Task: estimate the r2SCAN+rVV10 result for Fm-3m Al(111) on Pnma Co2Si(001), fit 2.
Answer: work of separation 3.61 J/m2, closest atomic contact across the interface 2.35 angstrom and V_CPD -0.745 eV